Simulation summary

Compound, Case, Method, Remark, Result
dangling-bond center P2O≡In• near the interface between Al2O3 and an In-terminated InP(001) substrate, "0.4 Å into the InP from interface 2, the lower cation-terminated (001) face of InP against Al2O3, total charge 0, reaction: In-H + H2O → In-OH + H2", HSE06, one path at one site in one model; an end point may not be fully relaxed; not checked against measurements, energy of the initial state relative to the neutral passivated site alone and H2O in the gas -0.29 eV; energy of the transition state relative to the neutral passivated site alone and H2O in the gas 0.58 eV; energy of the final state relative to the neutral passivated site alone and H2O in the gas -0.60 eV
Ge dangling bond backed by two Si and one Ge near the interface of SiO2 on relaxed Si0.5Ge0.5(001), "0.5 Å into the Si0.5Ge0.5 from interface 2, total charge 0, reaction: Ge-H + H2O → Ge-OH + H2", r²SCAN+rVV10, one path at one site in one model; not checked against measurements, energy of the initial state relative to the neutral passivated site alone and H2O in the gas -0.50 eV; energy of the transition state relative to the neutral passivated site alone and H2O in the gas 1.68 eV